DFT results

Ni-Cu-In compound NiCu$_2$In$_4$ (R$\bar{3}$m, rhombohedral), on the lattice of NiAu2In4
functional: MS1
theoretical band gap: 0.00 eV

Mn-Fe-Al compound Mn$_2$FeAl$_3$ (P4/mmm, tetragonal)
functional: PBEsol
lattice constant a: 2.833 Å
lattice constant c: 9.086 Å
density: 5.618 g/cm³
mean distance to the nearest neighbour: 2.486 Å
shortest distance from Al to its first shell of neighbours: 2.430 Å
longest distance from Al to its first shell of neighbours: 3.168 Å

Ba2CuO2Se (P4/mmm)
functional: r2SCAN
lattice constant a: 4.017 Å
lattice constant c: 7.484 Å
density: 6.176 g/cm³
mean distance to the nearest neighbour: 2.484 Å
mean distance from Ba to its 4 nearest neighbours: 2.733 Å

YAgSe2 (C2/m), +0.5% biaxial strain in the (010) plane
functional: PBEsol
remark: without LO-TO splitting
top optical phonon: 200 cm⁻¹

Ba-Mg-Au compound BaMgAu (P4/nmm, tetragonal)
functional: PBEsol
density of states within about 0.2 eV of the Fermi level: 0.735 states/eV per atom
shear modulus (Hill average): 10.52 GPa
Young's modulus (Hill average): 27.74 GPa
elastic constant C11: 51.76 GPa
elastic constant C12: 26.89 GPa
elastic constant C13: 22.28 GPa

beta-SrCN$_2$ (R$\bar{3}$m, rhombohedral), at 8 GPa
functional: TPSS
hole mass (harmonic mean over directions): 0.809 m_e

cubic ZnS
functional: AFQMC
cohesive energy: 3.207 eV/atom
measured: cohesive energy = 3.17 eV per atom (β, 298 K)

HfMoCN (P$\bar{6}$, hexagonal)
functional: MACE-MPA-0 (machine-learned potential)
remark: without LO-TO splitting
top optical phonon: 515 cm⁻¹

manganese zinc cobalt selenide (MnZnCo$_2$Se$_4$) (P$\bar{4}$2m, tetragonal)
functional: PBEsol
remark: doubtful
energy of formation: -0.29 eV per atom

lithium gold cobalt oxide (Li$_2$AuCoO$_4$) (Pm, monoclinic)
functional: PBEsol
energy of formation: -1.04 eV per atom

strontium ruthenium zinc hydride (SrRuZnH$_6$) (R3m, rhombohedral), on the lattice of SrRuCdH6
functional: PBEsol
theoretical smallest direct gap: 2.245 eV

3R-WSe$_2$
functional: LDA
energy of formation: -0.60 eV per atom
measured: WSe2 (P63/mmc): formation enthalpy = -185.5 kJ/mol (powder, 298.15 K, fluorine combustion calorimetry)